DFT results

| crystal | symmetry | case | functional | remark | result |
|---|---|---|---|---|---|
| orthorhombic (Pca2_1) Hf0.5Zr0.5O2(001) ferroelectric capacitor with Ti-terminated TiN(111) electrodes at zero bias | - | 8 cation planes thick, ordered alloy, rock-salt TiN strained to fit the film, abrupt single-domain model, polarization counted from cubic fluorite, with 1/2 O added and 1/2 H added for each outermost cation at its top interface, polarized toward the top interface, at the interface that the polarization points toward | r²SCAN+rVV10 | not checked against measurements; the film reconstructed here | areal number density of film Zr to electrode Ti contacts 11.4 per nm²; min. contact length (film Zr to electrode Ti) 2.88 Å; ⟨d⟩ of Zr(film)–Ti(electrode) contacts 3.35 Å; areal number density of film Hf to electrode Ti contacts 11.4 per nm²; min. contact length (film Hf to electrode Ti) 3.00 Å; ⟨d⟩ of Hf(film)–Ti(electrode) contacts 3.24 Å |
| single silicon vacancy near the boundary between SiO2 and (001) Si0.5Ge0.5 epitaxially strained to Si | - | d = 0.6 Å from interface 1 into a-SiO2, first shell 1 Ge / 2 O / 1 Si | HISS | one site in one model; shallow levels aren't counted; its rebonding leaves an atom further out short of a bond | energetically favoured charge state with EF at the top of the Si0.5Ge0.5 valence band 0.00 e; stable charge state at the CBM of Si0.5Ge0.5 -2 e |
| B–O bond cleavage in B(OH)2-OSi(OH)3 (a borosilicate glass cluster model) by OH⁻ in aqueous solution | - | +1 explicit H2O, [etchant] = 1 M, associative route | PBE0-D3(BJ)/SMD//B3LYP-D4 | this method missed its lab check; the change with temperature is unreliable; with so few waters the barrier may be far off | log10 of the pseudo-first-order Eyring rate constant per bond in s⁻¹ at 80 °C and 1 mol/L etchant 5.3 |
| amorphous gallium zinc oxide with an atomic Ga:Zn ratio of 2:1 | - | O atom (bonded to 2 Ga and 1 Zn; 3.01 Å from the defect) at an O vacancy with one H 2.6 Å away (charge -1; as H on metal; the missing O was bonded to 3 Ga; the metals nearest to the vacant site are Ga at 1.4 Å, Ga at 1.6 Å, Ga at 2.2 Å, Ga at 3.4 Å and Zn at 3.4 Å) | LAK on r²SCAN geometries | such values missed their lab check; a learned potential made the glass; metals trap two of the electrons | C_Q (e²qQ/h) of ¹⁷O 5.42 MHz |
| amorphous In-Ga-Zn oxide (In:Ga:Zn = 1:4:1) | - | Ga atom (bonded to 5 O; 3.95 Å from the defect) at an O vacancy holding two H (charge +2; as one H on metal and a hydroxyl; the missing O was bonded to 3 Ga and 1 Zn; nearest metals Ga at 1.8 Å, Ga at 2.0 Å, Ga at 2.4 Å, Zn at 2.7 Å and Ga at 3.5 Å) | HSE06 on r²SCAN geometries | such values missed their lab check; a learned potential made the glass | ⁷¹Ga NMR quadrupolar coupling parameter C_Q 17.6 MHz |
| amorphous InGaZnO4 with 6.9 × 10¹⁴ OH groups/cm² | - | reaction O-H* + Zr(NEtMe)4 → O-Zr(NEtMe)3* + HNEtMe (first ligand exchange), 1.16 nm² supercell | r²SCAN+rVV10 | one patch of a glass that a learned potential made; the path is probably at a poor site | ΔE_ZPE of reaction, separated products minus separated reactants 0.03 eV |
| ZrC | Fm-3m | in shear on (111) along [11-2], other stresses relaxed | r2SCAN meta-GGA | this method missed its lab check; in r2SCAN an instability sets in before the peak | theoretical shear strength at the first true-stress peak 49.9 GPa; ideal-strength-to-shear-modulus ratio 0.286 |
| Ti3SiC2 | P63/mmc | Be diffusion by exchange with a vacancy, Si-site substitutional–vacancy pair, vacancy also on the Si site | PBEsol on r²SCAN geometries | the same calculation in r2SCAN missed its lab check | activation energy of diffusion at a fixed vacancy concentration 0.86 eV |
| baddeleyite-type HfO2 | - | La_{Hf}–La_{Hf} complex, charge -1, spin 1/2, about C1 symmetry, nucleus: La with 7 O at 2.24 to 2.44 Å, part of the defect, 4.36 Å from the atom with the most spin | PBEsol on HSE06 geometries | this charge is never the stable one | atomic spin population (Voronoi partitioning) 0.003 electrons |
| intermediate complex in the ligand exchange RhCl(CO)2 + Ga(CH3)3 → Rh(CH3)(CO)2 + Ga(CH3)2Cl in the gas phase | - | singlet, with both the reactant and the product bonds | r²SCAN-D4//ωB97X-D3(BJ) | not checked against measurements | enthalpy at 298 K with respect to the infinitely separated reactants -137.0 kJ/mol |
| zinc-blende ZnS | F-43m | Sb on Zn's site | HSE06 hybrid DFT | the host's gap may be too narrow | E(2+/1+) - E_VBM 0.55 eV; E_CBM - E(2+/1+) 2.83 eV; E(1+/0) - E_VBM 2.24 eV; E_CBM - E(1+/0) 1.14 eV; E(0/1−) - E_VBM 2.94 eV; E_CBM - E(0/1−) 0.44 eV |
| calcium-doped P6₃mc ZnO with 1.39% substitution on the zinc sublattice (5.9×10²⁰ dopant atoms/cm³) | - | neutral dopants arranged periodically, fixed undoped r2SCAN cell, without spin-orbit interaction | r2SCAN meta-GGA | not checked against measurements | ratio of free-carrier concentration in the host bands to dopant concentration 0.00 |
| otherwise H-covered Si(110) | - | band of the rock of GeH2 bonded to Ge and Si (mixed with the rock of GeH3 bonded to Ge; one mode per cell) at the reacting site after the step Ge2H6(g) → Ge2H5* + H* (at two bonded surface atoms (bare Si and bare Si)), 1.3 nm² cell | DFT (PBEsol) | not checked against measurements; the product may have lower forms; less sure, as it couples to atoms that were held; rough, from few k-points | IR intensity per cell summed over both in-plane directions 6.3 km/mol |
| monoclinic ZrO2 | P21/c | Cl on O's site next to a vacancy of O, charge +2, spin 1/2, on the O site with 3 Zr at a mean 2.09 Å and the O site with 3 Zr at a mean 2.09 Å, about C1 symmetry, nucleus: Zr with 5 O at 2.02 to 2.14 Å and 1 Cl at 2.43 Å, 3.61 Å from the atom with the most spin | HSE06 hybrid DFT | - | atomic spin population (Voronoi partitioning) 0.143 electrons; local s-channel spin population (PAW-sphere projection) 0.010 electrons; integrated p spin density inside the atomic PAW sphere 0.003 electrons; d-projected spin magnetization within the atom's PAW sphere 0.060 electrons; f component of the site's PAW-sphere spin magnetisation 0.001 electrons |
| amorphous In-Ga-Zn oxide (In:Ga:Zn = 3:1:2) | - | O atom (bonded to 2 In and 2 Zn; 2.61 Å from the defect) (the lower in coupling of 2 such) at interstitial H (charge -1; as H on metal; nearest metals In at 1.9 Å, In at 2.0 Å, Zn at 2.3 Å, Zn at 2.8 Å and In at 3.2 Å) | r2SCAN meta-GGA | such values missed their lab check; a learned potential made the glass; usually not the lowest form at this charge | C_Q (e²qQ/h) of ¹⁷O -1.96 MHz; ηQ 0.75 |
| TaN | P-6m2 | Na on Ta's site | RPBE on r²SCAN geometries | not checked against measurements; a structure wasn't relaxed in its final electronic state | defect formation energy of dissolved Na, chemical potentials fixed by bulk Na and bulk Ta 3.62 eV |
| Sc-decorated Σ3(110) twist GB in bcc-Mo | - | substitutional (Mo replaced), solute loading 2.37 atoms per nm² | PBEsol + Landauer transport | the same calculation in r2SCAN missed its lab check on pure metals' clean boundaries; the solute hardly binds there; the solute's site lies off the boundary plane; the solute changed the boundary's structure; may not be converged | solute contribution to the specific grain boundary resistance 0.19 fΩ m²; area-specific resistance 0.930 fΩ m²; average electron reflection coefficient 52.7 %; ballistic Landauer conductance per unit area 0.5665 ×10¹⁵ S/m² |
| ferroelectric LiTaO3 | - | Sc_{Li} center | DD-RSH-CAM | less sure for a partly filled d or f shell | E(2+/1+) - E_VBM 5.94 eV; E_CBM - E(2+/1+) 0.60 eV |
| amorphous In-Ga-Zn oxide (In:Ga:Zn = 1:2:1) | - | In atom (bonded to 6 O at 2.18 to 2.28 Å), defect-free, quenched sample 6 | r2SCAN meta-GGA | such values missed their lab check, which had only other elements; a learned potential made the glass | ¹¹⁵In quadrupolar coupling constant C_Q 150 MHz; ηQ 0.70 |
| α-quartz GeO2 | - | F_{O}–Y_{Ge} complex, charge -1, spin 1/2, about C1 symmetry, nucleus: O with 1 Ge at 1.69 Å and 1 Y at 2.09 Å, 3.38 Å from the atom with the most spin | PBEsol on HSE06 geometries | this charge is never the stable one | ¹⁷O A_iso -17.5 MHz; electron–nuclear dipolar coupling constant T for ¹⁷O (A∥ = A_iso + 2T) -1.13 MHz; nuclear quadrupole coupling constant of ¹⁷O -6.22 MHz; atomic spin population (Voronoi partitioning) 0.022 electrons |
| LiF(100) facet | - | ligand transfer F* + Htfac → tfac* + HF (tfac = trifluoroacetylacetonate), which hands tfac to a top Li atom (originally bonded to 5 F), 1.18 nm² surface cell | HSE06-D3(BJ)//r²SCAN+rVV10 | r2SCAN+rVV10 missed its lab check on barriers; a higher saddle may lie on the way; a lower path may exist; includes a rearrangement after desorption; the barrier may be largely the molecule's release from another site; the saddle may be that of another motion | largest cumulative energy rise from any state to a later one on the reaction and desorption pathway 1.92 eV |
| bare NiAl(110) | - | C atom (bonded to O and 2 C, and to Ni of the surface; one of 2 alike) of intact adsorbed hexafluoroacetylacetone (enol), coverage 1.08 per nm² | RPBE ΔSCF on r²SCAN+rVV10 geometries | not checked against measurements | core-level C 1s binding-energy shift (relative to C bonded to O and 2 C in gaseous Hhfac, a mean over 2 such atoms, after adding the adsorbate-free surface's work function) -3.59 eV |
| InMe3 adsorbed on α-cristobalite SiO2(101) with 4.9 Cl per nm² | - | 0.61 intact molecules per nm² | ωB97M-V//r²SCAN+rVV10 | not checked against measurements | electronic adsorption energy ΔE_ads, exothermic negative -0.51 eV |
| RhAl | Pm-3m | Ga_{Rh} center, chemical potentials bounded by the elemental phases or spontaneous vacancy formation, competing compounds not considered | optB86b-vdW on r²SCAN geometries | not checked against measurements | defect formation energy of dissolved Ga, Rh-rich chemical potentials, bulk Ga reference 3.06 eV; defect formation energy of dissolved Ga, Al-rich chemical potentials, bulk Ga reference 1.33 eV |
| an α-In2Se3-type monolayer of Al2S2Se (S-Al-Se-Al-S from the bottom) | - | relaxed from a polar start, fourfold metal below and sixfold above | DFT (PBEsol) | not checked against measurements; another form is lower than the polar one | calculated band gap 1.34 eV |
| HCl adsorbed on Cl-precovered Rh(211) with 5.6 Cl atoms per nm² | - | surface cell area 1.07 nm² | RPBE//rev-vdW-DF2 | the same calculation in rev-vdW-DF2 missed its lab check on clean surfaces | adsorbate binding energy (negative = attractive) 0.16 eV |
| HfN | Fm-3m | He_{i} center, at 1 bar He, assuming no compound formation | r2SCAN meta-GGA | not checked against measurements | log10 of the helium solubility (atoms per host atom) at 100 °C -66.3; log10 of the helium solubility (atoms per host atom) at 400 °C -39.7; log10 of the helium solubility (atoms per host atom) at 800 °C -27.4 |
| post-reaction complex for the gas-phase ligand metathesis MoH(O)2Br + AlH3 → MoH2(O)2 + AlH2Br | - | 2S+1 = 1 | ωB97X-D3(BJ) | - | separation of the aluminum and bromine atoms between which the reaction forms a bond 2.58 Å; Mayer bond order (MBO) of the Al–Br bond created during the reaction 0.42 |
| rutile (100) TiO2/SnO2 SL | - | alternating 7 and 1 cation planes, zero stress | DFT (PBEsol) | not checked against measurements; the rutile cell can't hold a distortion that may lower it | energy above the phase-separated mixture of 0.875 rutile TiO2 and 0.125 rutile SnO2 30.6 meV per formula unit |
| the reaction CH3OH* → CH3O* + H* on Ir(111) precovered with 2.5 Me-amd per nm² | - | 1.61 nm² cell, Me-amd: N,N'-dimethylacetamidinate | optB88-vdW//rev-vdW-DF2 | the same calculation in rev-vdW-DF2 missed its lab check on clean surfaces' barriers; it binds differently on the clean surface; the clean surface's cell may differ in width | change in transition-state energy from the clean surface, with both energies relative to the gas -0.07 eV |
| cubic GaAs | - | Au_{Ga} center, charge 0, spin 1, about C3v symmetry, nucleus: Au with 4 As at 2.47 to 2.53 Å, part of the defect and with the most spin | DD-PBE0 on HSE06 geometries | transition-metal guests' couplings missed their lab check; the ground state is unsure; sensitive to the k-mesh; the orbital term is left out, and may be large | isotropic part of the ¹⁹⁷Au hyperfine tensor -29.1 MHz; ¹⁹⁷Au anisotropic hyperfine coupling b (A∥ = a + 2b) -5.27 MHz |
| intermediate II of the aqueous-phase hydrolysis of Si–N in SiF3–NHSiH3 (silicon nitride cluster) | - | 1 further explicit water, in pure water, associative path; at this point: adduct | B3LYP-D4/C-PCM | - | r(Si–N_leaving) 1.974 Å; interatomic distance between Si and O in the new bond 1.635 Å; ∠(new bond, bond to LG) 87 ° |